Calculated properties

With HSE, we obtain for the S-S pair (S_N–S_N) in 2H-AlN (charge -1, spin 1/2, about Cs symmetry, nucleus: Al with 4 N at 1.89 to 1.91 Å, 2.64 Å from the atom with the most spin, mean of 2 alike) (remark: the isotropic part lacks core polarization) a ²⁷Al Fermi contact coupling A_iso of 5.75 MHz and a ²⁷Al dipolar hyperfine coupling b (A∥ = a_iso + 2b) of 9.12 MHz.